Simulation summary

Q: What does r²SCAN+U give for Fe2Sc2OF10 in Fmmm?
A: The net spin moment is 0.0 Bohr magnetons per atom.

Task: estimate the a learned potential, Reuss's bound at 300 K, on a structure that the potential relaxed and DFT didn't result for trirutile Al2TeO6.
Answer: bulk modulus in the Reuss approximation at room temperature computed with a machine-learned force field 227.7 GPa

Q: What does DFT (r2SCAN) give for FeTi5Sb3 in P6_3/mcm?
A: The K0 is 122 GPa.

Task: estimate the r²SCAN+U result for Ti3Cr2SiO10 in C2.
Answer: max. atomic moment 2.39 μ_B, saturation magnetisation μ_0M_s 0.00 T and energy of the lowest non-ferromagnetic order relative to the ferromagnetic state -49 meV per magnetic atom

Task: estimate the DFT (r2SCAN) result for ZnGeF4 in P21/c.
Answer: V/N 15 Å^3/atom

Task: estimate the r²SCAN+rVV10 result for MgMnTa2Se6 in P1.
Answer: calculated density 6.95 g/cm³, energy above the convex hull of competing phases 48 meV atom⁻¹, E_coh 4.81 eV/atom and density of states at the Fermi energy 0.30 per eV per atom

Task: estimate the hybrid DFT (HSE06) result for Cr2V2O10BP in C2.
Answer: theoretical band gap Eg 3.2 eV

Task: estimate the r²SCAN+U result for FeZnO2 in Pna2_1.
Answer: net spin moment 0.0 Bohr magnetons per atom

Task: estimate the DFT (r2SCAN) result for AmCo2 in I41/amd.
Answer: V/N 18 Å^3/atom

Task: estimate the DFT (r2SCAN) result for GaIn2NiO6 in P-6m2.
Answer: net spin moment 0.0 Bohr magnetons per atom

Q: What does DFT (r2SCAN) give for ZrSc4O2N4 in C2/m?
A: The formation energy per atom is -2.5 eV/atom.

Task: estimate the DFT (r2SCAN) result for the (111) surface of Ba2Sr2MnFeTaWO12 in P-4.
Answer: surface energy σ 1.1 J/m2

Q: What does r²SCAN+U give for manganous oxide in P6_3/mmc?
A: The E(lowest collinear) − E(spin spiral) is 1.0 meV per magnetic atom, the spin rotation per unit length along the spiral propagation direction is 775 ° per nm and the modulation period of the spiral spin structure is 5 Å.

Task: estimate the DFT (r2SCAN) result for GeIrO3 in Pm (remark: the magnetic order is undecided).
Answer: net spin moment 0.0 Bohr magnetons per atom

Q: What does DFT (r2SCAN) give for the (112) surface of RhFe3Y2Ge4 in Ibam?
A: The electron work function is 4.1 eV.

Q: What does HSE06+D3 give for CrP2N5 in P-1?
A: The theoretical direct band gap is 3.24 eV and the calculated density is 2.99 g/cm³.

Task: estimate the DFT (r2SCAN) result for Al2SiO5 in Imm2.
Answer: formation energy per atom -3.2 eV/atom
Measurements on Al2SiO5 (phase not stated) find a formation enthalpy of -619.5 kcal/mol (298 K).

Q: What does DFT (r2SCAN) give for Nb7Sb8Te6 in Im-3m?
A: The V/N is 23 Å^3/atom.

Task: estimate the DFT (r2SCAN) result for Cu4Nb in Immm.
Answer: formation energy per atom 0.0 eV/atom

Q: What does r²SCAN+rVV10 give for AgNdBaTe3 in Cmcm?
A: The shear modulus μ is 17 GPa and the Young's modulus E is 46 GPa.

Q: What does DFT (r2SCAN) give for Ca3MoO5 in P21/c?
A: The theoretical direct band gap is 0.82 eV.

Task: estimate the DFT (r2SCAN) result for PbNaCs4NS3 in P-1.
Answer: calculated density 4.02 g/cm³, energy above the convex hull of competing phases 51 meV atom⁻¹ and E_coh 3.02 eV/atom

Q: What does DFT (r2SCAN) give for InYN2 in Pmn2_1?
A: The V/N is 15 Å^3/atom.

Task: estimate the r²SCAN+rVV10 result for Mo2Cr2Te5 in P-1.
Answer: calculated density 7.05 g/cm³, energy above the convex hull of competing phases 38 meV atom⁻¹, E_coh 3.89 eV/atom and density of states at the Fermi energy 0.37 per eV per atom